| formula | system | theory | remark | result |
|---|---|---|---|---|
| the reaction Ru(cod)(CO)3* → Ru(cyclo[CCH2CH2CHCHCH2CH2CH])(CO)3* + H* on Ru(0001) precovered with 10.1 H per nm² | 1.59 nm² cell, cod: 1,5-cyclooctadiene | harmonic transition-state theory on optB88-vdW//rev-vdW-DF2 | the same calculation in rev-vdW-DF2 missed its lab check on clean surfaces' barriers; a bond is so stretched that an adsorbate may be little more than its pieces; a ligand is bound by another atom than usual; the barrier may be far too high, as the path may not begin at the reactant's lowest pose; the search may have missed a lower arrangement of the layer; only an estimate, as no saddle converged; may be too fast, as any rise to the separated fragments isn't counted | log10 of the rate constant of the forward reaction in s⁻¹ at 200 °C 9.0; log10 of the rate constant of the forward reaction in s⁻¹ at 300 °C 9.7; log10 of the rate constant of the forward reaction in s⁻¹ at 400 °C 10.2 |
| aqueous [RuO2(C2O4)(H2O)] complex | trigonal bipyramidal, triplet, ligand bound by 2 carboxyl O; ligand, in any protonation state: oxalate | B3LYP-D4/C-PCM with 12 explicit outer waters | - | average Ru–O(carboxyl) bond length 1.990 Å; ⟨r(Ru–O_oxo)⟩ 1.700 Å; ⟨r(Ru–OH2)⟩ 2.031 Å; number of solute–outer water hydrogen bonds with the solute as donor 2; number of hydrogen bonds accepted from outer-sphere water molecules 2 |